Calculations on a C atom (bonded to O and Co; one of 2 alike) of intact adsorbed CoCp(CO)2 on dehydrated amorphous SiO2 surface exposing strained silicon atoms and bearing 1.4 free OH groups per square nanometer (adsorbate coverage of 0.69 per nm²) with r²SCAN+rVV10 (remark: one small patch, and a learned potential made the glass; the surface is metastable, as it has a lower form; at best metastable, as a reacted form is lower) yield a length of the C–O bond of 1.14 Å, a length of the C–Co bond of 1.74 Å and a vertical offset Δz from the highest non-H atom of the pre-adsorption surface of 0.6 Å.
With r²SCAN+rVV10, we obtain for a C atom (in C8H19HfO3; bonded to O and 3 C; one of 2 alike) of the adsorbed product of the step O-Hf(OtBu)3* + H2O → O-Hf(OH)(OtBu)2* + tBuOH (earlier: Hf(OtBu)4 binds at O-H and loses OtBu as tBuOH) on surface-hydroxylated m-HfO2(-111) (2.3 OH_t and 2.3 OH_br per nm²) (adsorbate coverage of 0.76 per nm²) (remark: the product may have lower forms) a length of the C–O bond of 1.42 Å, a carbon–carbon bond length of 1.53 Å and a vertical offset Δz from the highest non-H atom of the pre-adsorption surface of 3.7 Å.